## intermetallic Li2Ir in P-3m1, face: (0 0 1)
a learned potential, on slabs that it relaxed and DFT didn't results
weighted surface energy ⟨γ⟩ from the Wulff construction (slabs optimised with an ML potential, not with DFT): 1.08 J m-2
percentage area of the dominant form in the equilibrium habit, from slabs optimised with a machine-learned interatomic potential and not DFT: 31 %
flatness of the Wulff construction from slabs optimized with a machine-learned interatomic potential and not with DFT: 1.28
equilibrium crystal shape (ECS) elongation from MLFF-relaxed slabs without DFT relaxation: 1
sphericity Ψ of the Wulff construction from slabs optimized with a machine-learned interatomic potential and not with DFT: 0.95
{001} contribution to the surface area of the equilibrium crystal shape (ECS), from slabs optimized with an ML potential rather than DFT: 18 %

## Cs2NaCeF6 in Fm-3m
r2SCAN+U results
remark: the magnetic order is undecided
maximum local moment m_max: 0.93 μ_B
magnetisation μ0M: 0.06 T
E(lowest non-FM order) − E(FM): 0.0 meV per magnetic atom

## beryllium gold oxide (BeAu2O4) in I41/a
r2SCAN+rVV10 results
bulk modulus B: 163 GPa

## PaO(BO3) in P-1
r2SCAN results
net magnetic moment μ: 0.00 μ_B/atom

## barium telluride (Ba4Te3) in Pm-3m
r2SCAN+rVV10 results
ΔEf: -1.75 eV/atom

## lanthanum cerium nitride (La6Ce3N10) in C2/m
PBEsol results
mass per unit volume: 6.76 g/cm3

## tantalum nickel arsenide (TaNiAs2) in Pnma, (001)-oriented surface, sites: 1
RPA, on RPBE's structures results
H adsorption energy (RPA): -0.15 eV

## kesterite Ag2ZnSnTe4
HSE06+D3 results
net magnetic moment μ: 0.00 μ_B/atom

## strontium iridium oxide (Sr9Ir5O24) in R-3c
r2SCAN results
maximum local moment m_max: 1.05 μ_B
magnetisation μ0M: 0.00 T
E(lowest non-FM order) − E(FM): -88 meV per magnetic atom

## potassium barium copper sulfide (KBaCu4S4) in Cmmm
r2SCAN results
shear modulus μ: 26 GPa
Young's modulus E: 68 GPa

## KHf2(AsO4)3 in R-3c
r2SCAN results
volume per atom: 16.1 Å³/atom

## Ag3GeO4 in P-43n
r2SCAN results
maximum local moment m_max: 0.16 μ_B
magnetisation μ0M: 0.11 T
magnitude of the spin polarisation of the Fermi-level density of states: 80 %
E(lowest non-FM order) − E(FM): 11 meV per magnetic atom

## HfTa2O7 in Cm
r2SCAN results
ΔEf: -3.27 eV/atom

## ordered Ga0.5Al0.5N in P3m1
r2SCAN results
volume per atom: 10.9 Å³/atom

## nickel titanium oxide (NiTi8O18) in C2/m
HSE06 results
calculated band gap: 2.22 eV

## lithium copper oxide (LiCuO2) in I41/amd
r2SCAN+U results
mean specific surface energy of the Wulff polyhedron: 0.54 J m-2
area fraction of the dominant facet family in the Wulff shape: 69 %
elongation of the equilibrium crystal shape: 1

## Be2GaPN4 in Pc
HSE06 results
minimum direct CB1–CB2 splitting near the CBM (HSE06, up to 5 eV): 0.05 eV

## Pb2(PO4)I in P21/c
r2SCAN results
ΔEf: -1.84 eV/atom

## intermetallic Zr6MnBi2 in P-62m
r2SCAN results
net magnetic moment μ: 0.00 μ_B/atom

## ThCo in Cmcm
r2SCAN results
shear modulus μ: 23 GPa
Young's modulus E: 63 GPa

## Be4Sb2Te3 in P-4m2
r2SCAN results
net magnetic moment μ: 0.00 μ_B/atom

## K3(SH)2(SeH) in P-1
r2SCAN results
calculated band gap: 3.66 eV

## Sc5NSe5 in C2/m
PBEsol results
ΔEf: -1.67 eV/atom

## BaAg2 in P6/mmm
LDA results
net magnetic moment μ: 0.00 μ_B/atom